* pristine Cu(111) compared with an amorphous Si3N4 surface carrying 4.3 NH2 and 4.3 NH groups per nm², initial uptake of tetrakis(tert-butoxo)hafnium after the inhibitor pyridine (100 Pa; a full layer wherever it stays), precursor at 10 Pa: transition-state theory on rev-vdW-DF2//r2SCAN+rVV10 (no better than guessing on published processes) (remark: this method missed its lab check on sticking probabilities; first steps on ideal surfaces, not a film's selectivity; one patch of a glass that a learned potential made; the slab has a lower form; this approach missed its lab check on selectivity; uptake on Cu(111) is rough) log10 of the ratio of the uptake rate on Cu(111) to that on Si3N4 at 150 °C -2.0